DFT results

Q: What does DD-PBE0 on HSE06 geometries give for a defect pair of the H interstitial and a vanadium-on-Si substitution in 4H-carborundum (4H polytype, charge -1, spin 1/2, on the hexagonal site of Si, about Cs symmetry, nucleus: Si with 4 C at 1.87 to 1.92 Å and 1 H at 1.92 Å, 2.98 Å from the atom with the most spin, mean of 2 alike) (remark: a mean over unlike nuclei or directions)?
A: The spin density integrated over the atom's Voronoi cell is 0.008 electrons.

Q: What does rev-vdW-DF2 give for an ordered monolayer of the amine C6H7N (R-NH2 → RNH2*, R = phenyl) on bare θ-TaN(0001), Ta termination (molecular coverage 3.84 nm⁻², 2 per periodic cell) (remark: this kind of calculation missed its lab check; such changes were mostly too negative; a ring has leant over, and binds through its carbons)?
A: The Φ_coated − Φ_uncoated is -2.37 eV.

Task: estimate the DFT (r2SCAN) result for Ti migration by the interstitial mechanism in RhSi in Pnma (axes b < a < c) (remark: not checked against measurements).
Answer: migration energy along [010] 0.58 eV, migration energy in the (100) plane 0.96 eV, activation energy for migration in three dimensions 1.34 eV and formation energy of the highest transition state for Ti migration, referenced to bulk Ti 3.05 eV

Q: What does harmonic transition-state theory on r²SCAN+rVV10//rev-vdW-DF2 give for the reaction Ru(C6H6)* + O* → Ru(cyclo[CCHCHCHCHCH])* + OH* on Ru(0001) (remark: the same calculation in rev-vdW-DF2 missed its lab check on barriers; an adsorbate's ring lies on the surface, and has nearly left its metal)?
A: The log10 of the site-normalized backward rate constant in s⁻¹ at unit coverages, 300 °C is 1.4.

Task: estimate the r²SCAN+rVV10 result for antipolar orthorhombic (Pbca) ZrO2 doped with 6.25 cat.% Ca, charge-compensated by oxygen vacancies on 3.12% of the O sites (coherent with the (111) plane of the polar phase at -2% biaxial strain, in its own most stable orientation, one SQS supercell (Zr30Ca2O62)).
Answer: effective coordination of Ca atoms 6.2, average first-shell bond length of Ca 2.321 angstrom, effective coordination of Zr atoms 6.6, average first-shell bond length of Zr 2.128 angstrom, effective coordination of O atoms 3.4 and average first-shell bond length of O 2.132 angstrom

Q: What does DFT (LDA) give for orthorhombic antipolar Hf0.5Zr0.5O2 (space group No. 61, Pbca) containing zinc on 3.12% and tungsten on 3.12% of its cation sites (no applied stress, one SQS realization with cell contents Hf15Zr15ZnWO64) (remark: not checked against measurements)?
A: The E − E_Pca2_1 is -15.8 meV per formula unit.

Q: What does HSE06 on r²SCAN+rVV10 geometries give for a bilayer of SnSSe (S-Sn-Se from the bottom) in AbC AcB stacking (stacking listed bottom to top, anions in uppercase) (remark: not checked against measurements)?
A: The valence band edge Ev at the zone centre relative to the vacuum above the top surface is -6.314 eV, the layer-projected weight of the valence band maximum (VBM) on layer 1 from the bottom is 100 %, the layer-projected weight of the valence band maximum (VBM) on layer 2 from the bottom is 0.00 %, the M-point conduction-band minimum (CBM) measured from the upper-surface vacuum level is -4.918 eV, the fraction of the CBM probability density in layer 1 from the bottom is 10 % and the fraction of the CBM probability density in layer 2 from the bottom is 90 %.

Task: estimate the PBEsol ΔSCF on r²SCAN+rVV10 geometries result for a surface N atom (bonded to 5 Ti, and to Si of the adsorbate; level with the adsorbate-free surface's top heavy atom) beside the adsorbed product of the step SiH3* → SiH2* + H* (earlier: SiH3(NiPr2) dissociates at its bond to NiPr2) on bare TiN(100) (coverage 0.86 per nm²) (remark: its lab check passed, but had no case like this; the product may have lower forms).
Answer: N 1s BE (vs. EF, one-point calibration to experiment) 397.69 eV and binding energy offset of the nitrogen 1s photoemission peak from the substrate's own peak 0.25 eV